Calculated properties

| crystal | system | functional | remark | highest occupied level of the slab's upper half (relative to vacuum) [eV] | lowest unoccupied level of the slab's upper half (relative to vacuum) [eV] |
|---|---|---|---|---|---|
| 4H-SiC(000-1), with one H on each top C atom, after replacing 9.2 H per nm² by F | 0.98 nm² cell | HSE06//r2SCAN+rVV10 | a rebuilt layer, which a real surface needn't reach; on the hexagonally stacked one of this polytype's two terraces; r2SCAN+rVV10 missed its lab check on level shifts; this coverage is unstable against its neighbours, or a lower structure was missed | -7.16 | -4.82 |
| Si(111), with one H on each top Si atom, after replacing 5.2 H per nm² by Br | 1.15 nm² cell | HSE06//r2SCAN+rVV10 | r2SCAN+rVV10 missed its lab check on level shifts | -5.90 | -4.22 |
| Ge(111) with a full Cl monolayer, one per outermost Ge, plus 1.6 adsorbed O per nm² | surface area of 1.25 nm² per cell | r2SCAN+rVV10 | a rebuilt layer, which a real surface needn't reach; this method missed its lab check on level shifts | -6.26 | -5.48 |